First-principles data

| Formula | Symmetry | Case | Method | Result |
|---|---|---|---|---|
| Cs<sub>2</sub>KRbS<sub>6</sub> | Cm | - | r²SCAN | E<sub>form</sub> -1.0 eV/atom |
| pyrite-type platinum pernitride | - | -0.5% biaxial strain in the (111) plane | r²SCAN | volume per atom 9 Å³/atom |